ZnAl2Se4 (I-4) by HSE06 (remark: doubtful: it includes the strain energy of another functional's geometry) → energy relative to the P-42m structure -10.64 meV/atom